substitutional nitrogen (N_O) near the interface in an amorphous Al2O3-on-InGaZnO4 stack, both layers amorphous, 2.7 Å deep in the a-InGaZnO4 layer measured from interface 2, bonded to 1 Ga, 2 In and 1 Zn / r²SCAN (remark: one site in one model; includes a wider rearrangement of the stack; the same calculation in HSE06 missed its lab check) / effective U for charge state +1 0.24 eV / effective U for charge state 0 -0.93 eV
Ti_Si defect near the polar-face SiO2/4H-SiC interface, site bound to 4 C in 4H-SiC, 1.3 Å from interface 2, where its (000-1) carbon face meets SiO2 / TASK (remark: one site in one model) / effective U for charge state 0 3.11 eV
O at an interstitial site in amorphous In-Ga-Zn oxide (In:Ga:Zn = 1:3:2 at. ratio), site whose relaxed q = 0 state is a peroxy group, bonds in Å: first O to Ga 1.92 and Zn 2.12, second O to Ga 1.89 and Zn 2.00 / DD-PBE0 (remark: a learned potential made the glass; not checked against measurements, and a related check on crystals missed; a single hole may be bound too weakly; one site in one model; includes a lasting rearrangement of the glass) / U_eff -0.85 eV
O interstitial defect in a low-density amorphous InGaZnO4 network (4.75 g cm⁻³), site hosting a peroxide anion at net defect charge 0, cation–O distances 1.92 Å (Zn) and 2.20 Å (In) for one atom, 2.14 and 2.31 Å (both In) for the other / r²SCAN (remark: a learned potential made the glass; not checked against measurements, and a related check on crystals missed; a single hole may be bound too weakly; one site in one model; includes a lasting rearrangement of the glass) / U_eff -0.93 eV
Zn_Si near the a-SiO2/a-InGaZnO4 interface (model 2), site in the amorphous SiO2 film, 1.6 Å off interface 2, CN = 4 (O) / HISS (remark: one site in one model; includes a wider rearrangement of the stack; involves a charge at which the stack's own anions bond to each other; not converged with the cell's size; the same calculation in HSE06 missed its lab check) / effective U for charge state +1 0.99 eV / effective U for charge state 0 -0.05 eV
As vacancy near the heterointerface of Al0.25Ga0.75As grown pseudomorphically on GaAs(001), 5.0 Å from interface 1 on the Al0.25Ga0.75As side, at a site with 1 Al and 3 Ga nearest neighbours / HISS (remark: one site in one model; includes a wider rearrangement of the stack; the same calculation in HSE06 missed its lab check) / effective U for charge state +1 1.02 eV / effective U for charge state 0 -0.04 eV
an O vacancy near the interface of HfO2 on GaN(0001), 2.1 Å into the amorphous HfO2 from interface 2, the N face, (000-1), of GaN against HfO2, at a site bonded to 3 Hf / HISS (remark: one site in one model; a lower structure may be missing; the same calculation in HSE06 missed its lab check) / effective U for charge state +1 0.37 eV
interstitial H near the interface of amorphous Al2O3 on ZnO(11-20), 2.7 Å into the amorphous Al2O3 from interface 1, bonded to 1 O at charge +1, bonded to 2 Al at charge -1 / HSE06 (remark: one site in one model; not converged with the cell's size; this method missed its lab check) / effective U for charge state 0 -5.08 eV
an O vacancy near the interface of monoclinic HfO2(001) on amorphous SiO2, 1.5 Å into the monoclinic HfO2 from interface 1, at a site bonded to 3 Hf / TASK (remark: one site in one model; a lower state of another sort isn't counted; the same calculation in HSE06 missed its lab check) / effective U for charge state +1 0.68 eV
interstitial O in amorphous In-Ga-Zn oxide (In:Ga:Zn = 2:1:1), at a site where it rests at charge 0 as a peroxide ion, with O bonded to In at 2.25 Å, In at 2.27 Å, In at 2.28 Å, and O bonded to In at 2.15 Å, In at 2.59 Å / HSE06 (remark: a learned potential made the glass; not checked against measurements, and a related check on crystals missed; a single hole may be bound too weakly; one site in one model; a lower form of another sort isn't counted) / U_eff -0.56 eV
Ge monovacancy in the vicinity of the Si0.75Ge0.25(001)/SiO2 interface with Si0.75Ge0.25 epitaxially strained to Si, 4.7 Å from interface 2 on the Si0.75Ge0.25 side, at a site with 1 Ge and 3 Si nearest neighbours / HSE06 (remark: one site in one model; a nearby site is lower; a lower state of another sort isn't counted; the defect moves or rebonds away from this site; not converged with the cell's size; this method missed its lab check) / effective U for charge state 0 0.33 eV / effective U for charge state -1 0.55 eV
interstitial O near the interface of amorphous HfO2 on amorphous InGaZn4O7, 0.5 Å into the amorphous InGaZn4O7 from interface 1, bonded to 2 O at charge +2, bonded to 2 Hf + 1 Zn at charge -2 / r²SCAN (remark: one site in one model; includes a wider rearrangement of the stack; the defect moves or rebonds away from this site; the same calculation in HSE06 missed its lab check) / effective U for charge state -1 -0.03 eV
O interstitial near where Al2O3 meets the (0001) face of Al0.25Ga0.75N, 5.9 Å into the Al0.25Ga0.75N from interface 1, the Ga face, (0001), of Al0.25Ga0.75N against Al2O3, bonded to 1 Al + 3 Ga at charge +2, bonded to 1 Al + 2 Ga at charge -2 / HISS (remark: one site in one model; includes a wider rearrangement of the stack; the defect moves or rebonds away from this site; the same calculation in HSE06 missed its lab check) / effective U for charge state +1 0.04 eV / effective U for charge state 0 2.01 eV
an O vacancy near the interface of monoclinic ZrO2(001) on amorphous SiO2, 1.8 Å into the monoclinic ZrO2 from interface 2, at a site bonded to 3 Zr / r²SCAN (remark: one site in one model; the same calculation in HSE06 missed its lab check) / effective U for charge state 0 0.89 eV
O-vacancy defect near the SiO2/Si0.25Ge0.75(001) interface, Si0.25Ge0.75 strain-free, site in the amorphous SiO2 film, 2.9 Å off interface 2, CN = 2 (Si) / HISS (remark: one site in one model; the same calculation in HSE06 missed its lab check) / effective U for charge state +1 -2.87 eV
interstitial H in the Al2O3/Si(001) interface region, upper (001) Si/Al2O3 face, interface 1, 3.7 Å into Si, bonded to 2 Si (charge +1) or 1 Si (charge -1) / HSE06 (remark: one site in one model; its depth differs with its charge; this method missed its lab check) / effective U for charge state 0 0.06 eV